Calculated properties

At the ωB97M-V/C-PCM//B3LYP-D4 level, the aqueous oxidation of the Si-Si bond of SiH2(OH)-SiH(SiH3)2 (a cluster model of silicon) by HO2⁻ (3 further explicit waters, etchant at 1 mol/L, multistep oxidation) (remark: this method missed its lab check; the change with temperature is unreliable) shows a common logarithm of the transition-state theory (TST) rate per bond per second in 1 molar etchant at 80 °C of 8.7.

At the ωB97M-V without VV10//ωB97X-D3(BJ) level, gaseous MgMeCl (name: chloro(methyl)magnesium) (remark: not checked against measurements) shows an orientationally averaged static electronic polarizability of 7.96 Å3.

According to rev-vdW-DF2, C40 tantalum disilicide has a heat of formation at 298 K from harmonic phonons of -0.442 eV/atom.

At the B3LYP-D4/C-PCM level, the third intermediate in the aqueous cleavage of the Si-O bond of Si(OSiH3)(OH)2-OSiH3 (a cluster model of SiO2) by water (helped by NH4⁺) (3 further explicit waters, etchant at 1 mol/L, associative path; at this point: adduct) shows an internuclear distance of the scissile Si–O bond to the leaving group of 2.012 Å.

At the r2SCAN+rVV10 level, coherently strained Os on Ag(100) (1 monolayer) shows a work function of 5.09 eV, a minimum interatomic distance between the first monolayer and substrate Ag of 2.83 Å, a QTAIM (Bader) charge per atom of the first layer of -0.05 e, an unsigned Hirshfeld spin moment per atom in the outermost layer of 2.01 μB and a d-band center (ε_d) of the topmost layer relative to E_F of -0.98 eV.

According to rev-vdW-DF2//r2SCAN+rVV10, the reaction Si (adatom) + Al (top layer) → Si (top layer) + Al (adatom) (an adatom's exchange into the top layer) on clean (110)-oriented AlAs surface (1.36 nm² cell) (remark: not checked against measurements) has an energy of reaction of -0.12 eV.

At the dielectric-dependent r2SCAN hybrid on r2SCAN geometries level, the 90° Shockley partial in indium(III) phosphide (F-43m, no. 216) (Burgers vector 1/6⟨112⟩, line along ⟨110⟩, glide plane (111), core structure: glide set, with the double-period reconstruction, dipole array with cores 20 Å apart) (remark: the same calculation in HSE06 missed its lab check) shows an energy of the highest occupied state above the bulk valence band maximum, taken over both cores, for a bulk band gap of 1.5 eV of 0.50 eV and a lowest unoccupied level relative to the bulk VBM (over both cores, bulk band gap 1.5 eV) of 1.48 eV.

According to r2SCAN+rVV10, the reaction O-H* + Ru(EtCp)(dmpd) → O-Ru(EtCp)* + Hdmpd (Ru(EtCp)(dmpd) = (2,4-dimethylpentadienyl)(ethylcyclopentadienyl)ruthenium) at a full inhibitor layer of acetic acid (bound by AcOH + OH* → C2H3O2* + H2O; 0.7 per nm²) on methylated amorphous SiO2 with 2.8 Si-CH3/nm² and 1.4 OH/nm² (model of SiOCH) (1.45 nm² cell) (remark: not checked against measurements; one patch of a glass that a learned potential made; the slab may have a lower form) has a ΔE_r for forming the adsorbed products from the non-interacting reactants of 0.26 eV and a ΔE_r for non-interacting reactants going to non-interacting products of 1.74 eV.

At the r2SCAN+rVV10 level, Si_Sn in free-standing monolayer 1T-SnS2 (remark: the carrier is lower when delocalised; one charge is never the lowest in HSE06 (negative U); such values missed their lab check) shows a trap level E_t − E_v (2+/+) of 0.31 eV, a trap depth E_c − E_t (2+/+) of 1.64 eV, a defect level ε(+2/+1) with respect to the vacuum level of -6.80 eV, a trap level E_t − E_v (+/0) of -0.40 eV, a trap depth E_c − E_t (+/0) of 2.36 eV and a defect level ε(+1/0) with respect to the vacuum level of -7.52 eV.

According to ωB97M-V//r2SCAN+rVV10, the reaction La* + F* + H(Me2amd)(g) → La(Me2amd)* + HF(g) (Me2amd = N,N'-dimethylacetamidinate) at a top La atom (originally bonded to 9 F) on (0001) surface of LaF3 (1.33 nm² cell) (remark: not checked against measurements) has a reaction energy of the ligand's uptake of 0.85 eV.

According to r2SCAN + transition-state theory with r2SCAN vibrations, the Ru adatom on hcp Ru(0001) (ideal cut) (remark: this method missed its lab check; uses lower magnetic states in which it wasn't relaxed) has a log10 of the defect diffusivity in cm²/s at 300 °C of -7.1, a log10 of the surface mass-transport diffusion coefficient δD in cm³/s at 100 °C of -35.5, a log10 of the surface mass-transport diffusion coefficient δD in cm³/s at 300 °C of -26.6 and a log10 of the surface mass-transport diffusion coefficient δD in cm³/s at 400 °C of -24.2.

According to HSE06 on r2SCAN geometries, an O atom (bonded to 3 In and 1 Ga at 1.91 to 2.35 Å) in amorphous indium-gallium oxide (1:1 In:Ga) (defect-free, quenched sample 2) (remark: such values missed their lab check; a learned potential made the glass) has a ¹⁷O quadrupolar coupling constant C_Q of -3.53 MHz.

At the HSE06 on r2SCAN geometries level, an O atom (bonded to 2 In and 1 Ga; 3.45 Å from the defect) at an O vacancy (charge 0; the missing O was bonded to 3 Ga; nearest metals Ga at 1.7 Å, Ga at 1.9 Å, Ga at 2.4 Å, Ga at 2.8 Å and Zn at 3.3 Å) in a-InGaZnO4 (cooling rate 3 K/ps) (remark: such values missed their lab check; a learned potential made the glass) shows a ¹⁷O quadrupolar coupling constant C_Q of -5.10 MHz.

According to rev-vdW-DF2, Ni(CH2CCH2)Cp adsorbed on Ni-terminated δ-Ni2Si(100) (axes b < a < c) (remark: this method missed its lab check) has a ΔE_f (vs. Ni(s), CH4(g), H2(g)) of 7.26 eV.

At the HSE06 on r2SCAN geometries level, an O atom (bonded to 4 Zn; 3.61 Å from the defect) at interstitial H (charge -1; as a hydroxyl; nearest metals Zn at 2.2 Å, Zn at 2.3 Å, Zn at 2.4 Å, Zn at 2.6 Å and In at 2.8 Å) in amorphous indium-zinc oxide (1:3 In:Zn) (remark: such values missed their lab check; a learned potential made the glass; it may ionize in a larger cell; metals trap two of the electrons, and in HSE06 such forms are almost never as stable as charge +1) shows a ¹⁷O quadrupolar coupling constant C_Q of 2.07 MHz.

At the RPBE on rescaled r2SCAN geometries level, an added fluorine atom in amorphous Ti42Si8N50 (in one cell, at the highest saddle of the easiest endless path, with nearby atoms Ti 1.97, Ti 2.01, N 2.15, N 2.25 Å away, without zero-point energy) (remark: not checked against measurements; for H in metallic glasses such barriers are mostly above the measured ones; a learned potential made the glass) shows a per-atom activation energy of the permeation coefficient with F2 gas as the reference state of -1.27 eV and an activation barrier for diffusion of 2.78 eV.